DFT results

Compound	Space group	Case	Method	Nearest-neighbour Sn–Se distance, charge state +2 [Å]	Displacement of Sn from the lattice site in charge state +2 [Å]	Nearest-neighbour Sn–Se distance, charge state 0 [Å]	Displacement of Sn from the lattice site in charge state 0 [Å]
MgZn7Se8	F-43m	Sn on Mg's site, an ordered alloy	HSE06 hybrid DFT	2.54	0.01	2.76	0.66